baddeleyite-type hafnia, Co substituting for Hf (CoHf), charge 0, spin 5/2, about C1 symmetry, nucleus: O with 3 Hf at 2.13 to 2.25 Å and 1 Co at 2.14 Å, 2.14 Å from the atom with the most spin | PBEsol on HSE06 geometries (remark: a lower, rearranged state exists) | Fermi contact hyperfine coupling a_iso of ¹⁷O: -8.50 MHz | uniaxial hyperfine constant b of the oxygen-17 nucleus (A∥ = a + 2b): -2.86 MHz | ¹⁷O quadrupole coupling constant: -1.62 MHz | Voronoi spin population of the atom: 0.122 electrons
alpha-quartz silica [P3221, No. 154], Zr substituting for Si (ZrSi), charge -1, spin 1/2, about C2 symmetry, nucleus: O with 2 Si at 1.61 to 1.63 Å, 3.42 Å from the atom with the most spin, mean of 2 alike | HSE (remark: a lower, rearranged state exists) | Fermi contact hyperfine coupling a_iso of ¹⁷O: -5.56 MHz | uniaxial hyperfine constant b of the oxygen-17 nucleus (A∥ = a + 2b): -0.47 MHz | ¹⁷O quadrupole coupling constant: -5.32 MHz | asymmetry parameter of the electric-field-gradient (EFG) tensor: 0.26 | Voronoi spin population of the atom: 0.006 electrons | spin-up minus spin-down s occupation in the atom's PAW sphere: 0.001 electrons